Task: estimate the r²SCAN+rVV10//rev-vdW-DF2 result for adsorbed IrF$_{6}$ on Ir(211) with preadsorbed Si at 3.7 atoms/nm² (cell cross-section 1.09 nm^2) (remark: the same calculation in rev-vdW-DF2 missed its lab check on clean surfaces; it may split as it lands).
Answer: energy of adsorption (negative = exothermic) -4.77 eV

Q: What does HSE06 hybrid DFT give for the Y$_\text{Ca}$–V$_\text{F}$ complex in CaF$_{2}$ (Fm$\bar{3}$m) (ground-state configuration in each charge state) (remark: the supercell may bias an open shell's anisotropy; not checked against measurements)?
A: The ΔE^f (q = +1, E$_{F}$ = E$_{v}$, hydrostatic, ΔV/V$_{0}$ = -1.5%) is 0 meV, the ΔE^f (q = +1, E$_{F}$ = E$_{v}$, hydrostatic, ΔV/V$_{0}$ = +1.5%) is -1 meV, the change in defect formation energy at -2% biaxial strain in the (001) plane, most favorable orientation, charge state +1, Fermi level at the VBM is 55 meV, the change in defect formation energy at +2% biaxial strain in the (001) plane, most favorable orientation, charge state +1, Fermi level at the VBM is 103 meV, the E$_{form}$(ε = -1%) − E$_{form}$(ε = 0), uniaxial σ ∥ [110], q = +1, E$_{F}$ = E$_{V}$, lowest-energy orientation is 6 meV and the E$_{form}$(ε = +1%) − E$_{form}$(ε = 0), uniaxial σ ∥ [110], q = +1, E$_{F}$ = E$_{V}$, lowest-energy orientation is 13 meV.